We ran HISS + one-dimensional multiphonon theory with HSE06 coupling on a pair made of a substitutional zinc impurity and oxygen at an interstitial site in diamond cubic Si (Fd-3m) (M_tot = 0 μ_B at q = 0, M_tot = 1 μ_B at q = -1, metastable state at q = 0) (remark: from an extrapolated curve; such values missed their lab check badly, and real capture can be far faster) and found that its electron capture cross section by direct multiphonon emission at room temperature for the defect in charge state 0 is 1.1e-14 cm². When a pair made of a substitutional fluorine impurity at the oxygen site and hydrogen at an interstitial site in ordered Hf0.5Zr0.5O2 (Pc) (O site, 1 Hf + 2 Zr neighbours at a mean 2.11 Å, net moment 1 μB at charge +1 and 0 μB at charge 0, metastable form at charge +1) is calculated with HISS + one-dimensional multiphonon theory with HSE06 coupling (remark: one charge is never the lowest (negative U); the host also self-traps holes; depends on where the coupling is taken; such values missed their lab check badly, and real capture can be far faster), the hole-capture cross section of the 0 charge state at room temperature, direct multiphonon process is 6.3e-16 cm². When a pair made of a carbon self-interstitial and a carbon self-interstitial in 4H-SiC (total magnetic moment 0 μB for q = +2 and 1 μB for q = +1) is calculated with r2SCAN + one-dimensional multiphonon theory with HSE06 coupling (remark: from an extrapolated curve; other routes probably dominate; such values missed their lab check badly, and real capture can be far faster), the electron capture cross section by direct multiphonon emission at room temperature for the defect in charge state +2 is 3.1e-23 cm². We ran HSE06 + one-dimensional multiphonon theory on a substitutional silicon impurity at the lanthanum site in A-La2O3 (total magnetic moment 0 μB for q = +1 and 1 μB for q = 0) (remark: one charge is never the lowest (negative U); depends on the cell's size; from an extrapolated curve; near or past the s-wave limit, so it only shows fast capture; such values missed their lab check badly, and real capture can be far faster) and found that its electron capture cross section by direct multiphonon emission at room temperature for the defect in charge state +1 is 2.1e-14 cm², its electron capture cross section by direct multiphonon emission at 150 K for the defect in charge state +1 is 2.3e-14 cm², its electron capture cross section by direct multiphonon emission at 450 K for the defect in charge state +1 is 1.9e-14 cm², its direct multiphonon electron capture coefficient at room temperature for the defect in charge state +1 is 2.4e-07 cm³/s and its thermal activation energy of σ_n near 300 K, electron capture at q = +1 is 0.00 eV.